With r2SCAN with spin–orbit coupling, we obtain for Ba5In4Te4S7 in Imm2 a ratio of c-axis electrical conductivity to relaxation time at 900 K without doping of 0.00015 ×10¹⁸ per Ω m s.

With HSE06 with spin–orbit coupling, we obtain for gamma-indium(III) selenide a ratio of electrical conductivity to relaxation time at 900 K without doping of 5.9e-05 ×10¹⁸ per Ω m s.